{"compound": "Na2Yb2Th5", "space_group": "P-3m1, trigonal", "method": "r2SCAN+rVV10", "shear modulus G [GPa]": 16, "Young's modulus of elasticity [GPa]": 40}
{"compound": "Zn21S20", "space_group": "Cm, monoclinic", "method": "r2SCAN meta-GGA", "shear modulus G [GPa]": 34, "Young's modulus of elasticity [GPa]": 89}
{"compound": "Y4Au3ZnPb4", "space_group": "P-43m, cubic", "method": "r2SCAN meta-GGA", "shear modulus G [GPa]": 33, "Young's modulus of elasticity [GPa]": 86}
{"compound": "Ga13As5O32", "space_group": "P-1, triclinic", "method": "r2SCAN+rVV10", "shear modulus G [GPa]": 94, "Young's modulus of elasticity [GPa]": 242}
{"compound": "LiCuMgSiS4", "space_group": "I-4, tetragonal", "method": "r2SCAN meta-GGA", "shear modulus G [GPa]": 25, "Young's modulus of elasticity [GPa]": 66}
{"compound": "Co3Se4 (tricobalt tetraselenide)", "space_group": "P-3m1, trigonal", "method": "r2SCAN+rVV10", "shear modulus G [GPa]": 40, "Young's modulus of elasticity [GPa]": 102}
{"compound": "B11C12N9", "space_group": "Fmm2, orthorhombic", "method": "r2SCAN meta-GGA", "shear modulus G [GPa]": 92, "Young's modulus of elasticity [GPa]": 223}
{"compound": "FeNiAs2", "space_group": "Pmma", "method": "r2SCAN meta-GGA", "shear modulus G [GPa]": 59, "Young's modulus of elasticity [GPa]": 151}
{"compound": "Cs2Ca2HfNb2O10", "space_group": "P21/c, monoclinic", "method": "r2SCAN meta-GGA", "shear modulus G [GPa]": 39, "Young's modulus of elasticity [GPa]": 96}
{"compound": "Ti3SnN2", "space_group": "P63/mmc", "method": "r2SCAN meta-GGA", "shear modulus G [GPa]": 101, "Young's modulus of elasticity [GPa]": 257}
{"compound": "BSe (boron monoselenide)", "space_group": "R3m, rhombohedral", "method": "r2SCAN+rVV10", "shear modulus G [GPa]": 40, "Young's modulus of elasticity [GPa]": 95}
{"compound": "Ba16V7MoF48", "space_group": "P-1, triclinic", "method": "r2SCAN+U", "shear modulus G [GPa]": 17, "Young's modulus of elasticity [GPa]": 44}